Simulation summary

r²SCAN+rVV10, harmonic gives KAg2TaSe4 [Ama2] a lowest phonon among the waves that double the cell (negative if imaginary) by r2SCAN of -24 cm⁻¹, a highest phonon at Γ without the LO shift by r2SCAN of 279 cm⁻¹, a lowest optical phonon at Γ (negative if imaginary) by r2SCAN of 12 cm⁻¹, a top of the phonon spectrum by r2SCAN of 284 cm⁻¹ and a most imaginary phonon (negative, or 0 if there is none) by r2SCAN of -24 cm⁻¹. r²SCAN+rVV10, harmonic gives Ni7SbAs2 [I4/mmm] a lowest phonon among the waves that double the cell (negative if imaginary) by r2SCAN of 49 cm⁻¹, a highest phonon at Γ without the LO shift by r2SCAN of 290 cm⁻¹, a lowest optical phonon at Γ (negative if imaginary) by r2SCAN of 96 cm⁻¹, a mean phonon frequency by r2SCAN of 180 cm⁻¹, a zero-point energy by r2SCAN of 33.5 meV per atom and a ratio of the lowest phonon gap's upper edge to its lower (1 if there is no gap) by r2SCAN of 1.05. r²SCAN+rVV10, harmonic predicts that Ta2NbTe6 (tantalum niobium telluride) [C2/m] has a lowest phonon among the waves that double the cell (negative if imaginary) by r2SCAN of 20 cm⁻¹, a highest phonon at Γ without the LO shift by r2SCAN of 248 cm⁻¹, a lowest optical phonon at Γ (negative if imaginary) by r2SCAN of 52 cm⁻¹, a mean phonon frequency by r2SCAN of 128 cm⁻¹, a zero-point energy by r2SCAN of 23.7 meV per atom and a ratio of the lowest phonon gap's upper edge to its lower (1 if there is no gap) by r2SCAN of 1.